{"formula": "α-GaN", "case": "nearest-neighbor Fe(Ga)–Ge(Ga) pair, charge +1, spin 5/2, about Cs symmetry, nucleus: N with 1 Ge at 1.88 Å, 2 Ga at 1.98 Å and 1 Fe at 2.01 Å, 2.01 Å from the atom with the most spin", "xc": "HSE06", "isotropic part of the nitrogen-14 hyperfine tensor [MHz]": 4.78, "dipolar hyperfine coupling T of ¹⁴N (A∥ = A_iso + 2T) [MHz]": 1.00, "CQ(¹⁴N) [MHz]": 1.48, "ηQ": 0.69, "Voronoi atomic spin population ρ [electrons]": 0.134, "l = 0 projected spin population in the atom's PAW sphere [electrons]": 0.009}
{"formula": "wurtzite AlN", "sg": "P63mc, hexagonal", "case": "nearest-neighbor Ca(Al)–Y(Al) pair, charge +1, spin 1, about Cs symmetry, nucleus: N with 4 Al at 1.86 to 1.90 Å, 2.79 Å from the atom with the most spin, mean of 2 alike", "xc": "HSE06", "isotropic part of the nitrogen-14 hyperfine tensor [MHz]": 1.91, "dipolar hyperfine coupling T of ¹⁴N (A∥ = A_iso + 2T) [MHz]": 1.66, "Voronoi atomic spin population ρ [electrons]": 0.057, "l = 0 projected spin population in the atom's PAW sphere [electrons]": 0.002, "p-orbital spin population in the atom's PAW sphere [electrons]": 0.043}
{"formula": "h-BN", "sg": "P63/mmc", "case": "Al on B's site next to B on N's site, at the measured lattice, charge +3, spin 1/2, about Cs symmetry, nucleus: N with 4 B at 1.54 to 1.57 Å, 1.57 Å from the atom with the most spin", "xc": "HSE06", "isotropic part of the nitrogen-14 hyperfine tensor [MHz]": 4.58, "dipolar hyperfine coupling T of ¹⁴N (A∥ = A_iso + 2T) [MHz]": 1.67, "CQ(¹⁴N) [MHz]": 1.07, "ηQ": 0.10, "Voronoi atomic spin population ρ [electrons]": 0.023, "l = 0 projected spin population in the atom's PAW sphere [electrons]": 0.001}